Calculated properties

AM05 predicts that WRh4 intermetallic in I4/m, #87 has a DOS near EF (about ±0.2 eV) of 1.147 states/eV per atom.
r²SCAN gives fcc palladium (+1.6% strain applied along the [111] axis) a phonon contribution to the basal-plane electrical resistivity at 300 K of 9.307 μΩ-cm, a phonon-induced electrical resistivity in the c direction at 300 K of 9.972 μΩ-cm, an electron-phonon mass enhancement parameter λ of 0.391 and an electron MFP at 300 K of 7.703 nm. Experiment gives unstrained Pd (Fm-3m) a resistivity of 10.7 μΩ cm (291 K, conductivity). Experiment gives unstrained Pd (fcc, Fm-3m) a resistivity of 10.8 μΩ cm (273 K).
GGA-PBEsol predicts that HgZn5Se6 in P3m1 has an incompressibility of 62 GPa.
PET-OMat-S (machine-learned potential) predicts that the tungsten titanium carbide WTiC2 in P-6, #174 has an elastic stiffness coefficient c44 of 117.7 GPa, a Voigt-Reuss-Hill Poisson ratio ν_VRH of 0.315, an isotropic aggregate VP of 6.540 km/s, a transverse wave speed cT in a polycrystalline solid of 3.396 km/s and a Debye temperature (elastic) of 504.6 K.
DD-RSH-CAM gives Mg2SeTe in R-3m, #166 (-0.5% strain applied along the [1-100] axis) a calculated min. direct gap of 2.102 eV.
r²SCAN predicts that Zr2Zn in C2/m has a D_calc of 6.723 g/cc, an average nearest-neighbour interatomic distance of 2.919 Å, an a of 11.77 Å, a lattice constant b of 3.290 Å, a c of 6.583 Å and a lattice angle β of the conventional cell of 106.2 degrees.
r²SCAN+D3(BJ) predicts that the hafnium titanium selenide Hf2TiSe6 in R-3, #148 has a D_calc of 6.721 g/cc, an average nearest-neighbour interatomic distance of 2.595 Å, an a of 6.387 Å, a c of 18.44 Å and an average distance from the Ti site to its 6 nearest neighbors of 2.578 Å.
SevenNet-0 (machine-learned potential) predicts that the cesium cadmium bismuth bromide CsCdBiBr6 in P312, #149 (remark: without LO-TO splitting) has a highest optical phonon frequency at Γ of 142 1/cm.
optB88-vdW gives AgCu intermetallic in P6_3/mmc, #194 an average volume per atom of 17.0 Å³/atom.
BEEF-vdW predicts that Ta3Rh5 intermetallic in Cmmm, #65 ((001) in-plane biaxial strain of -1.6%) has a DOS near EF (about ±0.2 eV) of 0.862 states/eV per atom, an E(ε) − E(0) of 6.574 meV per atom and a mean in-plane stress σ∥ (positive = tensile) of -4.224 GPa.
r²SCAN predicts that Sr2ZrPbO6 in P21/c has a highest zone-center phonon frequency of the computed cell of 712.5 1/cm and a SrZrO3–SrPbO3 mixing energy (Pnma endmembers as reference) of 0.304 meV per atom.
GGA-PBEsol gives SrMg2PAs in I4mm, #107 an elastic stiffness coefficient c33 of 79.62 GPa, an elastic stiffness coefficient c44 of 0.68 GPa, a Voigt-Reuss-Hill Poisson ratio ν_VRH of 0.380 and a hole effective mass (harmonic mean over directions) of 0.421 m_0.
r²SCAN+rVV10 predicts that the chromium gallium oxide CrGa2O4 in P-3m1, #164 has a magnetic moment per atom of 0.50 μ_B/atom.
GGA-PBEsol predicts that Zn2STe in P-4m2 (-0.8% uniaxial strain along [001]) has a calculated min. direct gap of 0.895 eV.
GGA-PBEsol gives the vanadium chromium carbide VCrC in P3m1, #156 (with the lattice vectors of HfCrC) a lowest zone-centre optic mode frequency (negative when imaginary) of 228.1 1/cm.
GGA-PBEsol gives the copper silver oxide Cu3Ag3O2 in P1, #1 a DOS near EF (about ±0.4 eV) of 0.295 states/eV per atom, an arithmetic mean of the Voigt and Reuss shear moduli of 33.14 GPa, a Hill-averaged Young's modulus of 91.77 GPa, a highest zone-center phonon frequency of the computed cell of 473.0 1/cm, an Ag3O–Cu3O mixing energy (P-31m endmembers as reference) of 19.68 meV per atom and a Voigt-Reuss-Hill Poisson ratio ν_VRH of 0.385.
r²SCAN+D3(BJ)-ATM predicts that Ga7NAs6 in R3, #146 has a hole effective mass (harmonic mean over directions) of 0.137 m_0.
r²SCAN predicts that ScNi5 intermetallic in F-43m, #216 (+1.6% biaxial strain in (111), no Poisson relaxation) has a DOS near EF (about ±0.2 eV) of 1.371 states/eV per atom, an E(ε) − E(0) of 8.015 meV per atom and a mean in-plane stress σ∥ (positive = tensile) of 6.246 GPa.
PET-OMAD-S (machine-learned potential) gives Cd2HgSeTe2 in C2, #5 an arithmetic mean of the Voigt and Reuss shear moduli of 15.62 GPa, a Hill-averaged Young's modulus of 41.05 GPa, a Voigt-Reuss-Hill Poisson ratio ν_VRH of 0.314, an isotropic aggregate VP of 2.782 km/s, a transverse wave speed cT in a polycrystalline solid of 1.448 km/s and a Debye temperature (elastic) of 158.5 K.
BLYP predicts that Ge2N2O in Cmc2_1, #36 has a calculated Eg of 2.95 eV.
GGA-PBEsol gives the lithium strontium tin nitride Li4Sr3Sn2N6 in C2/m, #12 (remark: doubtful) a hole effective mass (harmonic mean over directions) of 0.610 m_0.
r²SCAN gives the lutetium hafnium zirconium nitride Lu4HfZrN6 in C2/m, #12 an average bond length from Hf to its 6 closest atoms of 2.274 Å and an average bond length from Zr to its 6 closest atoms of 2.301 Å.
HSE06 gives PbSc2SnO6 in R3 (remark: without LO-TO splitting) a highest optical phonon frequency at Γ of 671 1/cm.
HSE06 predicts that BaLa intermetallic in P-6m2, #187 has a lowest zone-centre optic mode frequency (negative when imaginary) of 34.46 1/cm.